Computed values

* a-InGaZnO₄ obtained at a quenching rate of 270 K ps⁻¹, O atom (neighbours Ga at 1.86 Å (which has 4 O), Ga at 1.99 Å (5 O), Zn at 2.04 Å (4 O), Zn at 2.47 Å (4 O); 2.45 Å from the defect) at an O vacancy holding one H (charge +1; as H on metal; the missing O was bonded to 1 Ga and 3 Zn; nearest metals Ga at 1.8 Å, Zn at 2.1 Å, Zn at 2.3 Å, Zn at 2.8 Å and Zn at 2.9 Å): LAK ΔSCF on r2SCAN geometries (remark: not checked against measurements; a learned potential made the glass; without the cell's charged background, about 0.2 eV higher per unit of positive charge) O 1s core-level shift (CLS) from the mean O binding energy in the pristine film 0.38 eV